According to collision-limit rate theory on r²SCAN-D4//ωB97X-D3(BJ), the gas-phase ligand exchange TiH2Cl2 + AlH3 → TiH3Cl + AlH2Cl (remark: not checked against measurements; no saddle was found, and the real rate may be far lower; the pair may be trapped as a complex) has a log10 rate constant (upper bound, cm3 molecule-1 s-1, 100 °C, high-P limit) of -16.1, a log10 rate constant (upper bound, cm3 molecule-1 s-1, 200 °C, high-P limit) of -14.5, a log10 rate constant (upper bound, cm3 molecule-1 s-1, 300 °C, high-P limit) of -13.5 and a log10 rate constant (upper bound, cm3 molecule-1 s-1, 400 °C, high-P limit) of -12.7. According to collision-limit rate theory on ωB97M-V//ωB97X-D3(BJ), AlF3 + GeH4 → AlHF2 + GeH3F (gas-phase ligand exchange) (remark: not checked against measurements; no saddle was found, and the real rate may be far lower) has a log10 rate constant (upper bound, cm3 molecule-1 s-1, 100 °C, high-P limit) of -23.5, a log10 rate constant (upper bound, cm3 molecule-1 s-1, 200 °C, high-P limit) of -20.3, a log10 rate constant (upper bound, cm3 molecule-1 s-1, 300 °C, high-P limit) of -18.1 and a log10 rate constant (upper bound, cm3 molecule-1 s-1, 400 °C, high-P limit) of -16.6. According to collision-limit rate theory on r²SCAN-D4//ωB97X-D3(BJ), Ti(CH3)2Br2 + Al(CH3)3 → Ti(CH3)3Br + Al(CH3)2Br (gas-phase ligand exchange) (remark: not checked against measurements; no saddle was found, and the real rate may be far lower) has a log10 rate constant (upper bound, cm3 molecule-1 s-1, 100 °C, high-P limit) of -11.8, a log10 rate constant (upper bound, cm3 molecule-1 s-1, 200 °C, high-P limit) of -11.1, a log10 rate constant (upper bound, cm3 molecule-1 s-1, 300 °C, high-P limit) of -10.7 and a log10 rate constant (upper bound, cm3 molecule-1 s-1, 400 °C, high-P limit) of -10.4. According to collision-limit rate theory on r²SCAN-D4//ωB97X-D3(BJ), HfF4 + In(CH3)3 → Hf(CH3)F3 + In(CH3)2F (gas-phase ligand exchange) (remark: not checked against measurements; no saddle was found, and the real rate may be far lower) has a log10 rate constant (upper bound, cm3 molecule-1 s-1, 100 °C, high-P limit) of -21.7, a log10 rate constant (upper bound, cm3 molecule-1 s-1, 200 °C, high-P limit) of -18.9, a log10 rate constant (upper bound, cm3 molecule-1 s-1, 300 °C, high-P limit) of -17.2 and a log10 rate constant (upper bound, cm3 molecule-1 s-1, 400 °C, high-P limit) of -15.9. According to collision-limit rate theory on ωB97M-V//ωB97X-D3(BJ), the gas-phase protolysis Co(tmeda)Cl2 + (CH3)2NNH2 → Co(CH3N(CH3)NH)(tmeda)Cl + HCl (tmeda: tetramethylethylenediamine) (remark: this method missed its lab check on rates; no saddle was found, and the real rate may be far lower) has a log10 rate constant (upper bound, cm3 molecule-1 s-1, 100 °C, high-P limit) of -27.3, a log10 rate constant (upper bound, cm3 molecule-1 s-1, 200 °C, high-P limit) of -23.9, a log10 rate constant (upper bound, cm3 molecule-1 s-1, 300 °C, high-P limit) of -21.7 and a log10 rate constant (upper bound, cm3 molecule-1 s-1, 400 °C, high-P limit) of -20.1. According to collision-limit rate theory on ωB97M-V//ωB97X-D3(BJ), the gas-phase ligand exchange MgCp2 + Al(CH3)3 → Mg(CH3)Cp + Al(CH3)2Cp (remark: not checked against measurements; no saddle was found, and the real rate may be far lower; one step's saddle wasn't found in DFT) has a log10 rate constant (upper bound, cm3 molecule-1 s-1, 100 °C, high-P limit) of -19.1, a log10 rate constant (upper bound, cm3 molecule-1 s-1, 200 °C, high-P limit) of -16.8, a log10 rate constant (upper bound, cm3 molecule-1 s-1, 300 °C, high-P limit) of -15.3 and a log10 rate constant (upper bound, cm3 molecule-1 s-1, 400 °C, high-P limit) of -14.3. At the collision-limit rate theory on r²SCAN-D4//ωB97X-D3(BJ) level, the gas-phase reaction of NiCl2 with (CH3)3CNH2 giving Ni((CH3)3CNH)Cl and HCl (remark: the same calculation in ωB97M-V missed its lab check on rates; no saddle was found, and the real rate may be far lower; the pair may be trapped as a complex) shows a log10 rate constant (upper bound, cm3 molecule-1 s-1, 100 °C, high-P limit) of -17.3, a log10 rate constant (upper bound, cm3 molecule-1 s-1, 200 °C, high-P limit) of -15.6, a log10 rate constant (upper bound, cm3 molecule-1 s-1, 300 °C, high-P limit) of -14.6 and a log10 rate constant (upper bound, cm3 molecule-1 s-1, 400 °C, high-P limit) of -13.8. At the collision-limit rate theory on PW6B95-D3(BJ)//ωB97X-D3(BJ) level, Ga(C2H5)2(CH3) + Al(CH3)3 → Ga(C2H5)(CH3)2 + Al(C2H5)(CH3)2 (gas-phase ligand exchange) (remark: not checked against measurements; no saddle was found, and the real rate may be far lower) shows a log10 rate constant (upper bound, cm3 molecule-1 s-1, 100 °C, high-P limit) of -9.6, a log10 rate constant (upper bound, cm3 molecule-1 s-1, 200 °C, high-P limit) of -9.5, a log10 rate constant (upper bound, cm3 molecule-1 s-1, 300 °C, high-P limit) of -9.5 and a log10 rate constant (upper bound, cm3 molecule-1 s-1, 400 °C, high-P limit) of -9.4. At the collision-limit rate theory on PBE0-D3(BJ)//ωB97X-D3(BJ) level, the gas-phase ligand exchange Zn(C2H5)2 + Al(N(CH3)2)3 → Zn(N(CH3)2)(C2H5) + Al(N(CH3)2)2(C2H5) (remark: not checked against measurements; no saddle was found, and the real rate may be far lower; the pair may be trapped as a complex) shows a log10 rate constant (upper bound, cm3 molecule-1 s-1, 100 °C, high-P limit) of -14.8, a log10 rate constant (upper bound, cm3 molecule-1 s-1, 200 °C, high-P limit) of -13.4, a log10 rate constant (upper bound, cm3 molecule-1 s-1, 300 °C, high-P limit) of -12.5 and a log10 rate constant (upper bound, cm3 molecule-1 s-1, 400 °C, high-P limit) of -11.8. According to collision-limit rate theory on PBE0-D3(BJ)//ωB97X-D3(BJ), WOF4 + Al(CH3)2Cl → WOClF3 + Al(CH3)2F (gas-phase ligand exchange) (remark: not checked against measurements; no saddle was found, and the real rate may be far lower; a second search found a slower path, over a saddle) has a log10 rate constant (upper bound, cm3 molecule-1 s-1, 100 °C, high-P limit) of -9.7, a log10 rate constant (upper bound, cm3 molecule-1 s-1, 200 °C, high-P limit) of -9.6, a log10 rate constant (upper bound, cm3 molecule-1 s-1, 300 °C, high-P limit) of -9.6 and a log10 rate constant (upper bound, cm3 molecule-1 s-1, 400 °C, high-P limit) of -9.6. According to collision-limit rate theory on PBE0-D3(BJ)//ωB97X-D3(BJ), the gas-phase ligand exchange AlH(CH3CH(CH3)O)(CH3) + BH3 → AlH2(CH3CH(CH3)O) + BH2CH3 (remark: not checked against measurements; no saddle was found, and the real rate may be far lower; the pair may be trapped as a complex) has a log10 rate constant (upper bound, cm3 molecule-1 s-1, 100 °C, high-P limit) of -9.2, a log10 rate constant (upper bound, cm3 molecule-1 s-1, 200 °C, high-P limit) of -9.1, a log10 rate constant (upper bound, cm3 molecule-1 s-1, 300 °C, high-P limit) of -9.1 and a log10 rate constant (upper bound, cm3 molecule-1 s-1, 400 °C, high-P limit) of -9.1. According to collision-limit rate theory on PW6B95-D3(BJ)//ωB97X-D3(BJ), GaH2(C2H5) + AlH3 → GaH3 + AlH2(C2H5) (gas-phase ligand exchange) (remark: not checked against measurements; no saddle was found, and the real rate may be far lower; the pair may be trapped as a complex) has a log10 rate constant (upper bound, cm3 molecule-1 s-1, 100 °C, high-P limit) of -9.4, a log10 rate constant (upper bound, cm3 molecule-1 s-1, 200 °C, high-P limit) of -9.3, a log10 rate constant (upper bound, cm3 molecule-1 s-1, 300 °C, high-P limit) of -9.3 and a log10 rate constant (upper bound, cm3 molecule-1 s-1, 400 °C, high-P limit) of -9.3. At the collision theory for hard spheres 5 Å across level, vapor-phase GeH2 insertion into a bond of Al(CH3)2Cl producing Al(GeH2Cl)(CH3)2 (remark: not checked against measurements; no saddle was found, and the real rate may be far lower; may be far slower at low pressure) shows a log10 rate constant (upper bound, cm3 molecule-1 s-1, 100 °C, high-P limit) of -9.5, a log10 rate constant (upper bound, cm3 molecule-1 s-1, 200 °C, high-P limit) of -9.4, a log10 rate constant (upper bound, cm3 molecule-1 s-1, 300 °C, high-P limit) of -9.4 and a log10 rate constant (upper bound, cm3 molecule-1 s-1, 400 °C, high-P limit) of -9.3. At the collision-limit rate theory on PBE0-D3(BJ)//ωB97X-D3(BJ) level, the protonolysis reaction NbH3Cl2(g) + H2(g) → NbH4Cl(g) + HCl(g) (remark: the same calculation in ωB97M-V missed its lab check on rates; no saddle was found, and the real rate may be far lower) shows a log10 rate constant (upper bound, cm3 molecule-1 s-1, 100 °C, high-P limit) of -35.5, a log10 rate constant (upper bound, cm3 molecule-1 s-1, 200 °C, high-P limit) of -29.6, a log10 rate constant (upper bound, cm3 molecule-1 s-1, 300 °C, high-P limit) of -25.7 and a log10 rate constant (upper bound, cm3 molecule-1 s-1, 400 °C, high-P limit) of -23.0. According to collision-limit rate theory on PBE0-D3(BJ)//ωB97X-D3(BJ), the protonolysis reaction SnCl2(g) + CH3CH2OH(g) → Sn(CH3CH2O)Cl(g) + HCl(g) (remark: the same calculation in ωB97M-V missed its lab check on rates; no saddle was found, and the real rate may be far lower) has a log10 rate constant (upper bound, cm3 molecule-1 s-1, 100 °C, high-P limit) of -17.9, a log10 rate constant (upper bound, cm3 molecule-1 s-1, 200 °C, high-P limit) of -16.3, a log10 rate constant (upper bound, cm3 molecule-1 s-1, 300 °C, high-P limit) of -15.2 and a log10 rate constant (upper bound, cm3 molecule-1 s-1, 400 °C, high-P limit) of -14.5. According to collision-limit rate theory on PBE0-D3(BJ)//ωB97X-D3(BJ), the reaction CuI + (CH3)3CNH2 → Cu((CH3)3CNH) + HI in the gas phase (remark: the same calculation in ωB97M-V missed its lab check on rates; no saddle was found, and the real rate may be far lower; the pair may be trapped as a complex) has a log10 rate constant (upper bound, cm3 molecule-1 s-1, 100 °C, high-P limit) of -35.1, a log10 rate constant (upper bound, cm3 molecule-1 s-1, 200 °C, high-P limit) of -29.7, a log10 rate constant (upper bound, cm3 molecule-1 s-1, 300 °C, high-P limit) of -26.2 and a log10 rate constant (upper bound, cm3 molecule-1 s-1, 400 °C, high-P limit) of -23.7.